Computed values

According to HSE06 ΔSCF on r2SCAN+rVV10 geometries, a C atom (bonded to 3 H and Si; one of 3 alike) of intact adsorbed SiMe3Cl on bare α-Al2O3 (1-102) substrate (coverage 0.82 per nm²) (remark: not checked against measurements; at best metastable, as a reacted form is lower) has a core-level C 1s binding-energy shift (relative to C bonded to 3 H and Si in gaseous SiMe3Cl) of -0.35 eV.

At the HSE06 on r2SCAN geometries level, a Zn atom (bonded to 5 O; 3.22 Å from the defect) at an O vacancy holding one H (charge +1; as H on metal; the missing O was bonded to 2 Ga and 1 Zn; nearest metals Ga at 1.8 Å, Zn at 2.2 Å, Ga at 2.9 Å, Zn at 3.1 Å and Zn at 3.2 Å) in amorphous 1:1:2 indium-gallium-zinc oxide (remark: such values missed their lab check; a learned potential made the glass; includes a lasting rearrangement of the glass) shows a quadrupole coupling C_Q of ⁶⁷Zn of -28.5 MHz.

According to PBEsol, C diffusion along the coincidence interface of Ir(111) with TiN(001) (matched at 16:11 surface cells, rotated by 4.3°, TiN strained by 3.6% and 0.3%) (remark: the same calculation in r2SCAN missed its lab check; an idealized interface) has a segregation energy from its most stable site in bulk Ir (negative if bound) of -2.59 eV.

According to a mean-field microkinetic model on optB88-vdW//rev-vdW-DF2 (worse than guessing on published processes), thermal ALD of Ir on Ir(100) using Ir(acac)3 and B2H6 (doses: 10 Pa for 2 s then 100 Pa for 10 s, with 5 s purges, acac: acetylacetonate) (remark: this model missed its lab check; the model has no sink for the precursor's carbon, so any that stays limits growth; saturation is unsure, as dense layers rebuild the surface; no growth of Ir, with solid B favoured; that may be false, as this functional puts deposition too far uphill) has a net Ir growth per cycle (200 °C) of 0.00 atoms/nm², a net Ir growth per cycle (300 °C) of 0.00 atoms/nm² and a net Ir growth per cycle (400 °C) of 0.00 atoms/nm².

At the harmonic transition-state theory on optB88-vdW//rev-vdW-DF2 level, SiBrCl3* → SiBrCl2* + Cl* on Si-terminated ZrSi2(021) (c < a < b) (remark: the same calculation in rev-vdW-DF2 missed its lab check on barriers; DFT didn't follow the whole path) shows a log10 of the forward rate constant in s⁻¹ (200 °C) of 9.7, a log10 of the forward rate constant in s⁻¹ (300 °C) of 10.2, a log10 of the forward rate constant in s⁻¹ (400 °C) of 10.5, a log10 of the backward rate constant in s⁻¹ (300 °C, per site at unit coverages) of -4.0 and a log10 of the reaction probability per collision from the gas (300 °C) of -2.2.

According to HSE06, an Al_La-O_i pair in hexagonal La2O3 (P-3m1, #164) (charge +1, spin 1/2, about C1 symmetry, nucleus: O with 4 La at 2.36 to 2.41 Å and 1 O at 2.71 Å, 2.71 Å from the atom with the most spin) has a principal ¹⁷O hyperfine value (smallest in size) of -0.50 MHz, a principal ¹⁷O hyperfine value (middle in size) of -0.58 MHz, a principal ¹⁷O hyperfine value (largest in size) of -18.6 MHz and a core-polarization part of the isotropic ¹⁷O hyperfine coupling of 5.02 MHz.

According to harmonic transition-state theory on rev-vdW-DF2, the surface reaction (CH3)3CNH2_ads → CH3C(CH2)(CH3)NH2_ads + H_ads on Mo(110) with 10.7 × 10¹⁴ cm⁻² of preadsorbed O (1.12 nm² cell) (remark: this method missed its lab check on clean surfaces' barriers; the layer has a lower arrangement that the search missed; the layer rearranges into a higher form than its reference, and a lower one may exist; any barrier to entering the layer is left out; may be too fast, as any rise to the separated fragments isn't counted) has a log10 of the reaction probability per collision from the gas (300 °C, if the layer doesn't block it) of -1.1.

According to LAK on r2SCAN geometries, a Ga atom (bonded to 4 O; 3.57 Å from the defect) at an O vacancy (charge 0; the missing O was bonded to 3 Ga; nearest metals Ga at 1.5 Å, Ga at 1.6 Å, Ga at 2.2 Å, Ga at 3.1 Å and Zn at 3.5 Å) in amorphous GaZnO_x (Ga/Zn = 5/1) (remark: such values missed their lab check; a learned potential made the glass) has a quadrupole coupling C_Q of ⁷¹Ga of -16.2 MHz.